DFT results

Task: estimate the B3LYP-D4/C-PCM with no outer waters result for the [Ag(C2H7NO)2]⁺ cation in water (distorted T-shaped, singlet, ligand bound by 1 alcohol OH and 2 amine N, protonated at alcohol O and coordinated alcohol O; ligand, in any protonation state: ethanolamine).
Answer: distance from the Ag center to the coordinated amine nitrogen 2.157 angstrom and bond length from Ag to the ligand's alcohol OH 2.933 angstrom

Task: estimate the DFT (PBEsol) result for the band of the bend of OH bonded to two Hf (the 4th highest in wavenumber of 4 such; one mode per cell) at the reacting site after the step O-H* + MoO2Cl2 → O-MoO2Cl* + HCl on a-HfO2 terminated by OH at an areal density of 6.7 nm⁻² (1.2 nm² per periodic cell) (remark: not checked against measurements; one small patch, and a learned potential made the glass; the product may have lower forms).
Answer: integrated IR absorption intensity per cell, polarised along the surface normal 4.8 km/mol

Task: estimate the r2SCAN meta-GGA result for the Ti_In-Si_In associate in c-In2O3 (charge +2, C1 symmetry, local vibrational mode: the 5th highest of 5 found about its light atoms).
Answer: fraction of the mode's kinetic energy on a nearby O atom (largest contribution among 3 such atoms) 0.34, modal KE fraction (O neighbour, 1.69 Å from defect Si) 0.14, fraction of the mode's kinetic energy localized on the defect's Si atom 0.11, modal KE fraction (O neighbour, 1.70 Å from defect Si) 0.10, normalized kinetic energy distribution (KED) weight of the O atom contributing 2nd most to the mode out of 3 nearby 0.08 and squared amplitude of the normalized mass-weighted eigenvector on a nearby O atom (3rd largest value among 3 such atoms) 0.06

Q: What does r2SCAN meta-GGA give for a B_Ga center in α-GaN (charge +1, C3v symmetry, local vibrational mode: the 4th highest of 6, mostly of atoms other than the defect's B, 2-fold degenerate, in a phonon gap)?
A: The proportion of the vibrational mode's kinetic energy carried by an N neighbour 1.53 Å away from the B of the defect (greater share of 2 such neighbours) is 0.28, the fraction of the mode's kinetic energy on an N atom 1.53 Å from the defect's B (smaller fraction of 2 such atoms) is 0.28 and the modal KE fraction (N neighbour, 1.54 Å from defect B) is 0.28.

Task: estimate the HSE06 hybrid DFT result for oxygen vacancy (V_O) close to the interface between amorphous Hf0.5Zr0.5O2 and amorphous SiO2 (5.4 Å into the amorphous SiO2 from interface 1, total charge 0, reaction: Si-Si + H2 → Si-H + H-Si) (remark: one path at one site in one model; not checked against measurements).
Answer: initial-state energy relative to the isolated neutral site and gas-phase H2 -0.02 eV and ΔETS vs. neutral site + H2(g) 3.36 eV

Q: What does PW6B95-D3(BJ)//ωB97X-D3(BJ) give for an intermediate of the gas-phase ligand exchange Ru(CH2CHCH2)2(cod) + BH3 → RuH(CH2CHCH2)(cod) + BH2CH2CHCH2 (singlet, with both the old and the new bonds; cod: 1,5-cyclooctadiene) (remark: not checked against measurements)?
A: The H_rel (298 K, separated reactants as zero) is -86.1 kJ/mol.

Q: What does harmonic transition-state theory on RPBE//rev-vdW-DF2 give for the reaction NH3* + F* → NH2* + HF* on Mo/Si-terminated tetragonal MoSi2(110)?
A: The base-10 logarithm of the per-site forward rate constant in s⁻¹ at 200 °C and unit coverages is -1.6, the base-10 logarithm of the per-site forward rate constant in s⁻¹ at 300 °C and unit coverages is 0.7, the base-10 logarithm of the per-site forward rate constant in s⁻¹ at 400 °C and unit coverages is 2.4 and the log₁₀(k_−1/s⁻¹), reverse step, per site with θ = 1 for each reacting adsorbate, T = 300 °C is 10.0.

Q: What does B2GP-PLYP-D3(BJ)//ωB97X-D3(BJ) give for the gas-phase dissociation NbF5(PMe3) → NbF5 + PMe3 (remark: not checked against measurements)?
A: The BDE(0 K) is 1.26 eV.

Task: estimate the RPBE result for a single Co adatom on the Cu(111) surface whose outermost layer is one-quarter Ag (remark: the same calculation in r2SCAN+rVV10 missed its lab check on metal adatoms; the added element's arrangement is assumed).
Answer: adatom adsorption energy, E_ads = E(slab+atom) − E(slab) − E(atom) -2.540 eV

Task: estimate the rev-vdW-DF2 result for atomic S on the N-terminated ε-TaN(10-11) surface (S at its most stable site, 1.2 atoms/nm²).
Answer: S height above the topmost atoms of the clean surface 0.95 angstrom, distance from the sulfur atom to its nearest tantalum neighbor 2.43 angstrom, distance from the sulfur atom to its nearest nitrogen neighbor 2.83 angstrom and QTAIM charge of S -0.94 e

Task: estimate the r2SCAN meta-GGA result for a Nb_Ti center in rhombohedral BaTiO3.
Answer: unpaired electron number in the q = +1 state 0.0 and unpaired electron number in the q = 0 state 1

Q: What does HSE06 hybrid DFT give for Be on Ga's site next to a vacancy of As in zinc-blende GaAs (space group F-43m) (in its lowest form at each charge)?
A: The formation energy relative to the unstrained crystal at -1.5% hydrostatic volume strain, defect charge 0 is -137 meV, the formation energy relative to the unstrained crystal at +1.5% hydrostatic volume strain, defect charge 0 is 118 meV, the ΔEf at -2% biaxial strain in the (001) plane, lowest-energy defect orientation, q = 0 is -371 meV, the ΔEf at +2% biaxial strain in the (001) plane, lowest-energy defect orientation, q = 0 is 93 meV, the change in defect formation energy at -1% strain under uniaxial stress along [110] for charge state 0, most favorable orientation is -149 meV and the change in defect formation energy at +1% strain under uniaxial stress along [110] for charge state 0, most favorable orientation is 4 meV.

Q: What does ωB97M-V/SMD//B3LYP-D4 give for F⁻-induced Si–C bond scission in SiF3–CH3 (low-k SiCOH cluster model) in aqueous solution (cluster-continuum, 1 added explicit waters, etchant at 1 M, addition–elimination via an adduct) (remark: this method missed its lab check; with so few waters the separated reactants lie too high, so the etchant seems too reactive)?
A: The electronic energy change on forming the reactant complex from the isolated reactants is -9.9 kJ/mol.

Task: estimate the r2SCAN meta-GGA result for a Ge_S center in ordered ZnSe0.25S0.75 (space group P-43m, No. 215) (alloy with an ordered atomic arrangement) (remark: the spin is unsure).
Answer: unpaired electron number in the q = +4 state 0.0, unpaired electron number in the q = 0 state 2, unpaired electron number in the q = -1 state 1, unpaired electron number in the q = -2 state 0.0, local magnetic moment on the Ge atom in charge state 0, within its PAW sphere 0.54 μB and local magnetic moment on the Ge atom in charge state -1, within its PAW sphere 0.26 μB

Task: estimate the r²SCAN+rVV10 result for the reaction O-H* + Ti(NMe2)4 → O-Ti(NMe2)3* + HNMe2 (first ligand exchange) on β-Ga2O3(010), hydroxylated, terminal OH 5.8 nm⁻², bridging OH 5.8 nm⁻² (in-plane supercell area 1.37 nm²).
Answer: d_Ti-O (new bond, final state) 1.82 angstrom

Task: estimate the PBEsol ΔSCF on r²SCAN+rVV10 geometries result for a C atom (in C7H9Mn; bonded to H, 2 C and Mn; one of 4 alike) of the adsorbed product of the step Si-H* + Mn(EtCp)2 → Si-Mn(EtCp)* + EtCpH on 2×1-reconstructed Si(100) slab with both atoms of every dimer singly H-terminated (at a coverage of 0.85/nm²) (remark: not checked against measurements; the free molecule's spin state is unsure; the product may have lower forms).
Answer: C 1s XPS peak shift in binding energy, referenced to C with 4 bonded H neighbours in CH4 vapour -1.33 eV

Task: estimate the detailed balance with unit sticking on optB88-vdW//rev-vdW-DF2 result for atomic I surface species on the Al-terminated (100) face of NiAl (remark: the same calculation in rev-vdW-DF2 missed its lab check on binding energies).
Answer: log₁₀ of the desorption rate coefficient in s⁻¹ at 200 °C -21.3, log₁₀ of the desorption rate coefficient in s⁻¹ at 300 °C -15.2 and log₁₀ of the desorption rate coefficient in s⁻¹ at 400 °C -10.9

Q: What does r2SCAN meta-GGA give for As-for-Si substitution at the B20 CoSi(001)‖Ti(0001) coincidence interface (1 solute per 1.15 nm², 6:15 surface unit cell match, twist angle 0°, Ti strain 3.4% and -0.5%) (remark: not checked against measurements; an idealized interface, with no sites tried inside the Ti; the partner has distorted; r2SCAN probably overstates its magnetism; a lower structure may exist; a lower, rearranged form isn't counted; may not be fully relaxed; the host has moments that may be an artifact; the interface was relaxed in a higher electronic state; the conductor would break within itself first)?
A: The free-surface segregation energy of a solute on the Ti fracture surface relative to substitution in bulk CoSi, negative if bound is -1.76 eV.

Task: estimate the TASK on r²SCAN geometries result for In2O3 in the Ia-3 structure with 3.12% substitution of In by Re (9.5×10²⁰ cm⁻³) (neutral dopants periodically arranged on sites of symmetry -3 with 6-fold oxygen coordination, undoped lattice constants from r2SCAN, SOC omitted) (remark: the same calculation in HSE06 missed its lab check).
Answer: calculated Δ(EC − EV) of the pristine host with the same density n of jellium-compensated electrons -0.053 eV, optical band gap widening (undoped host, same electron concentration, jellium background) 1.084 eV, optical effective mass for the same electron doping modelled by a uniform neutralising background instead of dopants 0.395 m_0 and unscreened plasma energy ħω_p of the undoped host at the same electron density in jellium 1.83 eV

Task: estimate the LAK on r²SCAN geometries result for a Zn atom (bonded to 4 O; 3.74 Å from the defect) at interstitial H (charge +1; as a hydroxyl; nearest metals Zn at 2.2 Å, Zn at 2.4 Å, Zn at 2.4 Å, Zn at 2.5 Å and Zn at 3.2 Å) in In-Ga-Zn oxide (amorphous, 2:1:3 metal atomic ratio) (remark: such values missed their lab check; a learned potential made the glass; includes a lasting rearrangement of the glass).
Answer: QCC C_Q for Zn-67 17.2 MHz

Q: What does HSE06 hybrid DFT give for interstitial H in amorphous In-Zn oxide (In:Zn = 5:1) (mean over 12 sites with 2 In around the site) (remark: a learned potential made the glass; not checked against measurements; in r2SCAN it would probably ionise first at some sites; a larger cell would probably lower r2SCAN's barrier at some sites)?
A: The lowest elementary-step migration energy of metal-bound H to another metal, charge -1 is 0.88 eV.

Task: estimate the harmonic transition-state theory on RPBE//rev-vdW-DF2 result for bond scission in adsorbed SiBr3CH3 yielding SiBr2CH3* + Br* on the Si/Ti-terminated (131) plane of the C54 polymorph of TiSi2 (Miller indices for a < b < c).
Answer: log10(kf/s⁻¹) at 200 °C 11.8, log10(kf/s⁻¹) at 300 °C 12.0, log10(kf/s⁻¹) at 400 °C 12.2, log₁₀(k_−1/s⁻¹), reverse step, per site with θ = 1 for each reacting adsorbate, T = 300 °C -6.2 and log₁₀ of the surface reaction probability per collision from the gas phase at 300 °C -4.4

Task: estimate the LAK on r²SCAN geometries result for a Ga atom (bonded to 4 O at 1.84 to 1.94 Å) in In-Ga-Zn oxide (amorphous, 3:2:1 metal atomic ratio) (quenched structure 3, no defects) (remark: such values missed their lab check; a learned potential made the glass).
Answer: ⁷¹Ga C_Q 13.4 MHz

Q: What does r²SCAN-D4/SMD//B3LYP-D4 give for the aqueous oxidation of the Si-Si bond of Si(OH)3-SiH2CH3 (a cluster model of carbon-doped silicon) by HO2⁻ (3 further explicit waters, etchant at 1 mol/L, multistep oxidation) (remark: this method missed its lab check)?
A: The Gibbs energy change ΔG for forming the prereaction complex from the separated reactants at 25 °C is -18.7 kJ/mol, the Gibbs free energy change at 25 °C from the separated reactants to transition state 1 (Si-O bond-forming step) is 22.0 kJ/mol, the ΔG(INT) vs. separated reactants (adduct, 25 °C) is 2.2 kJ/mol, the ΔG(TS2) vs. separated reactants (Si–O formation, Si–Si and O–O scission, H transfer, 25 °C) is -1.8 kJ/mol and the free energy of the product complex with respect to the isolated reactants at 25 °C is -565.9 kJ/mol.